Computed values

Q: What does PBEsol on HSE06 geometries give for a Fe substitutional on Zr in monoclinic ZrO2 [P2_1/c, #14] (charge +2, spin 3, about C1 symmetry, nucleus: Zr with 7 O at 2.04 to 2.28 Å, 3.13 Å from the atom with the most spin) (remark: not checked against measurements; not a gapped ground state in this method)?
A: The quadrupole coupling eQVzz/h of ⁹¹Zr is -21.7 MHz.